DFT results

Calculations on interstitial Fe in HfZrO4 (P21) (an ordered alloy) with r2SCAN (remark: this charge state isn't settled) yield a distance between Fe and its nearest neighbor O in the +2 charge state of 1.91 angstrom and a distance between Fe and its nearest neighbor O in the 0 charge state of 1.89 angstrom.